Simulation summary

1. orthorhombic intermetallic MoPt5 [Cmmm, No. 65]: SOGGA11 formation energy -0.2 eV per atom
2. rhombohedral calcium cadmium zinc sulfide (CaCd2ZnS4) [R3m, No. 160]: r2SCAN meta-GGA volume 25 Å³ per atom
3. tetragonal intermetallic AgRhCo4Al6 [I4/mmm, No. 139]: DFT (PBEsol) bulk modulus 181 GPa
4. SrCaNCl [R-3m]: PET-MAD-S 1.6 (machine-learned potential) volume 21 Å³ per atom
5. monoclinic cesium potassium zinc selenide (CsK3Zn2Se4) [Cm, No. 8]: PET-MAD-S 1.6 (machine-learned potential) (remark: without LO-TO splitting) highest zone-center phonon frequency 221 cm⁻¹
6. hexagonal intermetallic SrAg2Sn3 [P6/mmm, No. 191]: DFT (PBEsol) elastic constant C33 120.6 GPa, elastic constant C44 9.07 GPa, Poisson's ratio (Hill average) 0.405, longitudinal speed of sound in a polycrystal 3.164 km/s, transverse speed of sound in a polycrystal 1.265 km/s, elastic Debye temperature 144.6 K
7. orthorhombic intermetallic Co4CuAgAl2 [Cmmm, No. 65], +4.5% (001) biaxial strain, out-of-plane dimension fixed: HISS (remark: doubtful: the run may have ended in a false, metastable or unconverged electronic or spin state) density of states within about 0.2 eV of the Fermi level 0.301 states/eV per atom, spin polarisation near the Fermi level -9.71 %, largest spin moment on one atom 1.995 μB, energy relative to the unstrained cell 204.5 meV/atom, mean in-plane stress, positive in tension 8.693 GPa
8. anti-rutile dititanium nitride: SG4 density of states within about 0.2 eV of the Fermi level 0.476 states/eV per atom